Simulation summary

F-terminated amorphous HfO₂ (6.7 F nm⁻²), reaction F* + MoOCl4 → Cl* + MoOFCl3, supercell area 1.19 nm², p_gas = 10 Pa | transition-state theory on HSE06-D3(BJ)//r2SCAN+rVV10 (remark: r2SCAN+rVV10 missed its lab check on sticking probabilities; one patch of a glass that a learned potential made; the slab has a lower form; with estimated vibrations) | log10 of the site-normalized net reaction rate in s⁻¹ at 150 °C, with competing channels neglected -2.8 | log10 of the site-normalized net reaction rate in s⁻¹ at 250 °C, with competing channels neglected 0.3 | log10 of the site-normalized net reaction rate in s⁻¹ at 350 °C, with competing channels neglected 2.2 | log10 of the site-normalized net reaction rate in s⁻¹ at 450 °C, with competing channels neglected 2.1